In2Ga2AsPSb2 (Cm, #8) by PBEsol => average bond length from As to its 4 closest atoms 2.598 Å, average bond length from P to its 4 closest atoms 2.514 Å